Calculated properties

quartz (SiO2) in P3_221, tin-for-silicon substitution (SnSi), charge -1, spin 1/2, about C1 symmetry, nucleus: O with 1 Si at 1.59 Å and 1 Sn at 2.07 Å, 2.07 Å from the atom with the most spin by r²SCAN on HSE06 geometries (remark: a lower, rearranged state exists; in a test radical the isotropic part was over 25% off the all-electron value) → isotropic ¹⁷O hyperfine coupling a -122 MHz, axial ¹⁷O hyperfine coupling b (A∥ = a + 2b) -31.3 MHz
m-HfO2, oxygen self-interstitial (O_i), charge -1, spin 1/2, about C1 symmetry, nucleus: O with 2 O at 2.03 to 2.30 Å and 3 Hf at 2.10 to 2.35 Å, part of the defect and with the most spin by HSE (remark: this charge is never the stable one) → isotropic ¹⁷O hyperfine coupling a -55.6 MHz, axial ¹⁷O hyperfine coupling b (A∥ = a + 2b) -97.7 MHz, quadrupole coupling eQVzz/h of ¹⁷O -8.84 MHz, field-gradient asymmetry η 0.25, net spin on the atom (in its Voronoi cell) 0.601 electrons, net s spin on the atom (in its PAW sphere) 0.011 electrons